Simulation summary

[PET-OMat-S (machine-learned potential)] Pt4Bi3Sb5 (space group R3): shear modulus (Hill average) = 38.53 GPa, Young's modulus (Hill average) = 101.4 GPa, highest zone-centre vibration of the computed cell = 168.4 cm⁻¹, energy of mixing from PtBi2 and PtSb2 in the Pa-3 structure = 9.885 meV/atom, Poisson's ratio (Hill average) = 0.315, longitudinal speed of sound in a polycrystal = 3.547 km/s
[r²SCAN] PbI2, Tl substituting for Pb in a sheet, 1 in 12: ionization energy = 6.1 eV